Computed values

Compound & Symmetry & Case & Functional & Remark & Result \\
\hline
Pt2NiSi2 & #156 & - & LDA & doubtful: it includes the strain energy of another functional's geometry & formation energy per atom -0.27 eV per atom \\
La2Y3LuO9 & #156 & +0.8% biaxial strain in the (10-10) plane & HSE06 & - & calculated smallest direct gap 5.587 eV; E_strain 0.443 meV/atom; avg. in-plane stress (+ = tension) 0.715 GPa \\
Sr4Al5Si & #38 & - & SevenNet-0 (machine-learned potential) & - & V/N 29.5 Å³ per atom \\
C4H8N2Se4 & #12 & - & vdW-DF & - & V/N 17.1 Å³ per atom \\
InGa3BAs5 & #160 & at 4 GPa & WC & - & density of states within about 0.2 eV of the Fermi energy 0.029 states/eV per atom \\
Li2SrGeS3Se & Cm & on the lattice of Li2BaGeS3Se & WC & - & calculated smallest direct gap 2.025 eV \\
ReSn3S2Se6 & P3m1 & - & r2SCAN+rVV10 & - & density 6.149 g/cm^3; mean nearest-neighbor separation 2.612 Å; unit-cell parameter a 3.738 Å; c-axis lattice parameter 24.11 Å; ⟨dNN⟩ (Re site, 6-fold coordination) 2.489 Å \\
Cd2La3YO8 & Amm2 & - & TASK & - & median optical transition energy E_med 9.091 eV \\
GdCu2Al3 & #191 & - & r2SCAN & - & formation energy per atom -0.47 eV per atom \\
Au2LiSb & P4/mmm & - & PET-MAD-S 1.6 (machine-learned potential) & - & polycrystalline shear modulus in the Voigt-Reuss-Hill approximation 16.99 GPa; E_VRH 47.72 GPa; elastic modulus C11 85.20 GPa; elastic modulus C12 77.31 GPa; elastic modulus C13 73.62 GPa; elastic modulus C33 157.6 GPa \\
In3ScO6 & #148 & +5.4% shear strain between [11-20] and [0001] & PBEsol & - & E_strain 7.449 meV/atom; shear component of the stress tensor 3.441 GPa \\
CrPtPdNi & #10 & - & MACE-MPA-0 (machine-learned potential) & not the ground state; without LO-TO splitting & highest Γ-point phonon frequency 226 cm^-1 \\
Ga8Si3GeO4 & C2 & +3% biaxial strain in the (100) plane & PBEsol & - & V/N 17.2 Å³ per atom \\
Zr2GePTe2 & #115 & - & rSCAN & doubtful: it includes the strain energy of another functional's geometry & formation energy per atom -0.99 eV per atom \\
Ag3Sn2Sb & #123 & on the lattice of Cu3Sn2Sb & HSE06 & - & calculated band gap 0.00 eV \\
Au5CoNi2 & #139 & on the lattice of Ir5CoNi2 & PBEsol & - & calculated band gap 0.00 eV \\